Q: What does r²SCAN give for a (010)-oriented NiSi surface (space group Pmmn) (4.9-Å-thick slab)?
A: The mean distance to the nearest neighbour is 2.294 Å, the distance between the film's outermost nuclei is 3.121 Å and the shortest distance between two atoms is 2.273 Å.